Tl2PuO2F4 (space group C2/m)
functional: r2SCAN
formation energy: -2.6 eV/atom

Pd4AgS (space group C2/c)
functional: r2SCAN
Pd 4d orbital occupancy per atom: 9.3
centroid of the occupied Pd 4d PDOS (EF = 0): -2.77 eV
Ag 4d orbital occupancy per atom: 9.9
centroid of the occupied Ag 4d PDOS (EF = 0): -4.20 eV
S 3p orbital occupancy per atom: 4.2
centroid of the occupied S 3p PDOS (EF = 0): -6.32 eV

CaOsSi (space group P4/nmm)
functional: r2SCAN
cell volume per atom: 20 Å³/atom

K2WO2F4 (space group C2/m)
functional: r2SCAN
electron effective mass along [010]: 4.1 m_0